NiRu2Mo (P4/mmm, No. 123) (+1.6% uniaxial strain along [100], other dimensions held) was studied in r2SCAN, where its average nearest-neighbor distance equals 2.640 Å, its shortest Mo nearest-neighbour distance equals 2.640 Å and its distance from Mo to its farthest first-shell neighbor equals 2.717 Å. FeTe (Cmcm, No. 63) (on the lattice of VTe) was studied in PBEsol, where its average nearest-neighbor distance equals 2.752 Å and its average of the 8 shortest interatomic distances from the Fe site equals 2.762 Å.